Computed values

Crystal & Functional & Distance to the closest W atom at the energetically most favorable site [Å] & Perpendicular height over the clean surface's highest atom, in the most favorable site [Å] & net Bader charge at the lowest-energy adsorption site [e] & Adatom local spin magnetic moment, magnitude, by Hirshfeld analysis at the energetically most favourable site [μB] \\
\hline
Ge monomer on W(211) & PBEsol & 2.62 & 1.20 & -0.37 & 0.00 \\